Calculated properties

| Formula | Symmetry | System | Functional | Remark | Result |
|---|---|---|---|---|---|
| Nb3Al (triniobium aluminide) | Pm-3n | randomly placed Nb vacancies, 8% of Nb sites, equivalent to 6.2 per 100 total lattice sites | LDA on PBEsol geometries | - | density of states at the Fermi level 1.1 states/(eV atom) |
| α-Al2O3 | R-3c | Cl on O's site next to Si on Al's site, charge -1, spin 1/2, about C1 symmetry, nucleus: Cl with 3 Al at 2.13 to 2.22 Å, part of the defect, 2.71 Å from the atom with the most spin | PBEsol on HSE06 geometries | the isotropic part lacks core polarization; in a test radical the isotropic part was over 25% off the all-electron value | ³⁵Cl isotropic hyperfine coupling constant 38.5 MHz; anisotropic ³⁵Cl hyperfine parameter b (A∥ = a + 2b) 4.54 MHz |
| Ni3Si | Pm-3m | Y migration by the vacancy mechanism, on Ni's site, paired with a vacancy of Ni | RPBE on r²SCAN geometries | not checked against measurements | vacancy–solute binding energy, positive for attraction 1.32 eV |
| N2H4(ads) → NH2NH(ads) + H(ads) on Me-amd-precovered (2.5 nm⁻²) Rh(111) | - | 1.57 nm² cell, Me-amd: N,N'-dimethylacetamidinate | rev-vdW-DF2 | this method missed its lab check on clean surfaces' barriers; any barrier to entering the layer is left out | transition-state energy relative to the gas-phase reactant -0.51 eV |
| HfSiO4 | I41/amd | N on O's site next to N on O's site, charge -1, spin 1/2, about C1 symmetry, nucleus: N with 1 Si at 1.70 Å and 2 Hf at 2.14 to 2.24 Å, part of the defect and with the most spin | DFT-HSE06 | this charge is never the stable one | spin-up minus spin-down p occupation in the atom's PAW sphere 0.482 electrons |
| AlN (aluminum nitride) | - | As_i, zero net charge, N↑ − N↓ = 1 | DFT-HSE06 | - | minimum arsenic–nitrogen separation r_min 1.80 Å; k_stretch(As–N) for the nearest N 24.4 eV/Å²; minimum arsenic–aluminum separation r_min 2.23 Å; k_stretch(As–Al) for the nearest Al 15.8 eV/Å²; distance between As and its 2nd closest neighboring Al atom 2.26 Å; As–Al stretching force constant for the 2nd nearest Al atom 13.0 eV/Å² |
| bare Ag(111) | - | ordered monolayer of the carboxylic acid C13H23F3O2 (R-COOH → RCOO* + ½ H2, R = 12,12,12-trifluorododecyl), 4.63 molecules per nm², 1 per cell | rev-vdW-DF2 | not checked against measurements | grafting energy per molecule from the vapour onto the ungrafted surface (favourable when negative) -1.17 eV; grafting energy per unit area from the vapour onto the ungrafted surface (negative = favourable) -5.4 eV/nm²; substrate work function before coating 4.77 eV |
| AlSb (aluminum antimonide) | - | Er_Al | r²SCAN+rVV10 | - | erbium Bader net charge at a total defect charge of 0 1.61 e |
| amorphous Ga-Zn-O with Ga:Zn = 1:5 | - | Ga atom (neighbours O at 1.79, 1.86 and 1.90 Å; H at 1.59 Å; nearest metal Zn at 3.00 Å; 1.59 Å from the defect) at an O vacancy holding one H (charge -1; as H on metal; the missing O was bonded to 1 Ga and 3 Zn; nearest metals Ga at 1.7 Å, Zn at 1.8 Å, Zn at 2.3 Å, Zn at 2.6 Å and Zn at 3.1 Å) | DFT-r2SCAN | such values missed their lab check; a learned potential made the glass; it may ionize in a larger cell; metals trap two of the electrons, and in HSE06 such forms are almost never as stable as charge +1 | C_Q(⁷¹Ga) -20.0 MHz; electric-field-gradient (EFG) asymmetry η 0.61 |
| reaction HfCpCl3* + SiCl3* → HfCpCl2* + SiCl4* on Si-terminated HfSi(210) (axes b < c < a) | - | - | harmonic transition-state theory on optB88-vdW//rev-vdW-DF2 | the same calculation in rev-vdW-DF2 missed its lab check on barriers; a lower minimum than the products' lies just after the saddle | log10(k_rev/s⁻¹) at 300 °C, per site at unit coverages 13.1 |
| monoclinic gallium oxide | - | Ag_Ga, charge +1, spin 1/2, on the Ga site with 6 O at a mean 2.00 Å, about C1 symmetry, nucleus: Ga with 6 O at 1.93 to 2.04 Å, 4.97 Å from the atom with the most spin | r²SCAN on HSE06 geometries | the isotropic part lacks core polarization; in a test radical the isotropic part was over 25% off the all-electron value | A_iso(⁶⁹Ga) -22.3 MHz; b(⁶⁹Ga) (axial hf term, A∥ = a + 2b) 0.60 MHz |
| bilayer of WSSe (Se-W-S from the bottom) on WSSe (S-W-Se from the bottom) sliding from AbA BcB to AbA CaC stacking | - | -4% equibiaxial strain, bottom-up stacking notation, uppercase anions | rev-vdW-DF2 | the same calculation in r2SCAN+rVV10 missed its lab check; sensitive to the choice of valence shells | FK-model width of a shear domain boundary 5.17 nm |
| hydroxylated (101) face of α-cristobalite SiO2 with 4.9 OH nm⁻² present as single silanols | - | band of the antisymmetric Hf-N stretch of N bonded to two C and Hf (mixed with the rock of CH3 bonded to N; bend of OH bonded to Hf and Si; one mode per cell) at the reacting site after the step B-O-H* + Hf(NMe2)4 → B-O-Hf(NMe2)3* + HNMe2 (earlier: BCl3 binds at O-H and loses Cl as HCl, then H2O replaces the grafted group's Cl with OH, releasing HCl (twice)), 1.6 nm² surface cell | r²SCAN+rVV10 | such values missed their lab check in r2SCAN+rVV10; the product may have lower forms | wave number (harmonic) 534 cm^-1; harmonic frequency with H replaced by D 467 cm^-1 |
| the second intermediate in the aqueous cleavage of the Si-N bond of Si(NHSiH3)(NH2)2-NHSiH3 (a cluster model of silicon nitride) by HF2⁻ with NH4⁺ | - | 3 further explicit waters, etchant at 1 mol/L, its parts already together, associative path; at this point: adduct | B3LYP-D4/C-PCM | - | Si-N bond distance (bond to the leaving group) 1.721 Å; interatomic distance between Si and F in the new bond 1.725 Å; angle between the newly formed bond and the leaving-group bond 91 ° |
| tetragonal strontium titanate | - | Cd_Ti, N↑ − N↓ equivalent to 1 μB at q = +1 and 0 μB at q = 0, higher-lying local minimum at q = 0 | HISS + one-dimensional multiphonon theory with HSE06 coupling | depends on the cell's size; may include a distortion of the host itself; from an extrapolated curve; such values missed their lab check badly, and real capture can be far faster | hole-capture cross section of the 0 charge state at room temperature, direct multiphonon process 3.8e-16 cm² |
| hydroxylated m-HfO2(-111) with 2.3 terminal and 2.3 bridging OH groups per nm² | - | reaction O-Zr(NMe2)3* + H2O → O-Zr(NMe2)2(OH)* + HNMe2 (co-reactant's ligand exchange; following O-H* + Zr(NMe2)4 → O-Zr(NMe2)3* + HNMe2; the grafted Zr is bonded to two O of the surface), 1.31 nm² supercell | rev-vdW-DF2//r²SCAN+rVV10 | r2SCAN+rVV10 missed its lab check on barriers; the barrier may be largely the molecule's release from another site | surface reaction barrier from the adsorbed reactant, E_act 1.30 eV; ΔE‡ measured from the infinitely separated reactants 0.12 eV; backward barrier from the adsorbed products 1.16 eV |
| m-HfO2(010) with TiN(001) top and bottom electrodes and 3.7 additional O atoms per nm² | - | Hf atom (bonded to 7 O at 2.15 to 2.28 Å and 1 N at 2.19 Å; bonded to the added N; 3.1 Å into the monoclinic HfO2(010) from the electrode's outer plane) at N on O's site (2.1 Å into the monoclinic HfO2(010) from the electrode's outer plane) in a stack | r²SCAN ΔSCF | atoms' shifts narrowly missed their lab check; one small model of the interface; without the defect, a final state screened by an electron from the metal, up to 1 eV under the poorly screened one; the frozen core made Hf's shifts 21% too large in test molecules | Hf 4f core-level shift (CLS) referenced to the same atom in the defect-free cell -0.21 eV |
| polar orthorhombic (Pca21) ZrO2 with Al on 3.12% of the cation sites and V on 3.12% of the cation sites | - | stress-free, one quasi-random Zr30AlVO64 cell | r²SCAN+rVV10 | not checked against measurements | B_VRH 191 GPa; G_H 95 GPa |
| amorphous MgAl2O4 with one added Mo atom | - | q = 0, mean over supercells | HSE06 on r²SCAN geometries | not checked against measurements; a learned potential made the glass; charge or spin leaves the guest in some cells; an electronic state is unsure; a lower path may be missing | ΔE‡ for 10 Å migration from the lowest-energy site 3.50 eV |
| TiF4(a) → TiF3(a) + F(a) on Al-terminated Al3Ti(110) predosed to a coverage of 17.1 H atoms/nm² | - | supercell area of 1.4 nm² | harmonic transition-state theory on rev-vdW-DF2 | this method missed its lab check on clean surfaces' barriers; the layer rearranges into a higher form than its reference, and a lower one may exist; the search may have missed a lower arrangement of the layer; may be too fast, as any rise to the separated fragments isn't counted | log₁₀ of the forward rate constant k_f (s⁻¹) at 200 °C 6.9; log₁₀ of the forward rate constant k_f (s⁻¹) at 300 °C 7.6; log₁₀ of the forward rate constant k_f (s⁻¹) at 400 °C 8.2; log10 of the reactive sticking coefficient at 300 °C, neglecting site blocking by the layer -0.4 |
| amorphous In-Ga-Zn oxide (In:Ga:Zn = 1:3:6) | - | O atom (bonded to 1 Ga and 2 Zn; 2.86 Å from the defect) at an O vacancy holding one H (charge +1; as H on metal; the missing O was bonded to 1 Ga and 2 Zn; nearest metals Zn at 1.8 Å, Ga at 1.8 Å, Ga at 2.8 Å, Zn at 2.9 Å and Zn at 3.4 Å) | DFT-r2SCAN | not checked against measurements; a learned potential made the glass; without the cell's charged background, about 0.2 eV higher per unit of positive charge; with the core hole its sign may differ | initial-state oxygen 1s core-electron binding energy minus its mean value in the film without defects -0.26 eV; initial-state oxygen 1s core-electron binding energy minus that of the same atom without the defect 0.09 eV |
| C (carbon) | Fd-3m | interstitial B at the Lomer edge dislocation, Burgers vector 1/2⟨110⟩, line along ⟨110⟩, glide plane (001), core structure: 5/7 ring, one defect per 10.1 Å of line | DFT-r2SCAN | not checked against measurements; the crystal between the cell's cores is strongly sheared | ε(0/-1) − E_VBM,bulk at the core 1.27 eV; ε(-1/-2) − E_VBM,bulk at the core 3.20 eV; Fermi level above the bulk VBM at which the defect in the bulk changes between charge states +1 and 0 0.69 eV; Fermi level above the bulk VBM at which the defect in the bulk changes between charge states 0 and -1 1.94 eV |
| bare CoSi2(111), ending in a Si-Co-Si trilayer | - | ordered monolayer of the thiol C18H38S (R-SH → RS* + ½ H2, R = octadecyl), 3.28 molecules per nm², 2 per cell | rev-vdW-DF2 | - | tail gauche bond count 0 per cell; average number of molecule–surface bonds 2 per molecule; mean bond length between adsorbate S and surface Si 2.24 Å; mean bond length between adsorbate S and surface Co 2.30 Å |
| the aqueous oxidation of the Si-Si bond of Si(NH2)3-SiH3 (a cluster model of silicon-rich nitride) by HO2⁻ | - | 3 further explicit waters, etchant at 1 mol/L, multistep oxidation | B3LYP-D4/C-PCM | this method missed its lab check | ΔG(lower → upper point) at T = 25 °C using the barrier-determining pair from ωB97M-V 47.1 kJ/mol |
| clean Mo(110) | - | band of the antisymmetric Mo-B stretch of B bonded to four Mo (mixed with the antisymmetric stretch of H bonded to B and Mo; one mode per cell) at the reacting site after the step BH3 → BH2* + H*, 1.1 nm² surface cell | DFT-PBEsol | the product may have lower forms | average length of the stretching bonds 2.137 Å |
| W_Ga with added H near the a-SiO2/a-InGaZnO4 interface | - | distance from interface 1 into the amorphous InGaZnO4: 0.3 Å | DFT-r2SCAN | one site in one model; the passivant doesn't stay bonded at the defect; an unsure charge correction; its depth differs with its charge; not checked against measurements | passivation reaction energy referenced to H2 molecules, with the Fermi level at mid-gap of amorphous InGaZnO4 (negative = exothermic) -1.56 eV |
| MgO | Fm-3m | Li on Mg's site next to a vacancy of Mg, charge -1, spin 1, about C2v symmetry | PBEsol on HSE06 geometries | - | total lithium spin population -0.01 electrons; total magnesium spin population -0.01 electrons; total oxygen spin population 2.02 electrons |
| Zn_Ru at the Σ3 (111)[1-10] STGB in CsCl-type RuAl | - | 1 solute atom per 0.62 nm² | DFT-PBEsol | not checked against measurements | segregation energy at the most stable site, relative to a substitutional site in bulk RuAl (negative = favorable segregation) -0.22 eV |
| amorphous Ga-Zn-O with Ga:Zn = 2:1 | - | O atom (bonded to 1 Ga and 2 Zn; 3.27 Å from the defect) at interstitial H (charge -1; as H on metal; nearest metals Ga at 1.5 Å, Ga at 3.3 Å, Zn at 3.3 Å, Ga at 3.3 Å and Ga at 3.4 Å) | HSE06 on r²SCAN geometries | such values missed their lab check; a learned potential made the glass; usually not the lowest form at this charge; includes a lasting rearrangement of the glass | ¹⁷O quadrupolar coupling constant C_Q 4.95 MHz |
| reaction Ir(acac)3(g) + 3/2 SiH4(g) → Ir(s) + 3/2 SiH3OC(CH3)(CHC(CH3)(O))(g) + 3 C2H4(g) + 3/2 CO2(g) | - | acac: acetylacetonate | r²SCAN+rVV10//rev-vdW-DF2 | this method missed its lab check, putting depositions too far uphill | electronic reaction energy ΔE_r 0.76 eV; reaction free energy ΔG(T = 200 °C, p_i = 1 bar for each gas) -2.26 eV; reaction free energy ΔG(T = 300 °C, p_i = 1 bar for each gas) -2.86 eV; reaction free energy ΔG(T = 400 °C, p_i = 1 bar for each gas) -3.45 eV |
| monoclinic zirconia | - | (Y_Zr–La_Zr) defect complex, charge -1, spin 1/2, about C1 symmetry, nucleus: La with 7 O at 2.26 to 2.45 Å, part of the defect, 2.31 Å from the atom with the most spin | DD-PBE0 on HSE06 geometries | this charge is never the stable one; the isotropic part lacks core polarization | A_iso(¹³⁹La) 158 MHz; axial component T of the ¹³⁹La A-tensor (A∥ = a_iso + 2T) 50.7 MHz |
| complex of one nitrogen vacancy and 2 fluorine atoms near the interface of Si3N4 on the polar surfaces of GaN | - | depth 1.4 Å in a-Si3N4 from interface 2 with the N face (000-1) of GaN | TASK | one site in one model; a metastable level in HSE06; the same calculation in HSE06 missed its lab check | thermodynamic charge transition level ε(+1/0) referenced to the GaN valence band maximum 3.07 eV; thermodynamic charge transition level ε(0/-1) referenced to the GaN valence band maximum 1.07 eV |